r²SCAN+D3(BJ) run on Hf2ZrSSe5 (Cm) finished: lowest optical phonon frequency at Γ (imaginary shown as negative) = 57.41 1/cm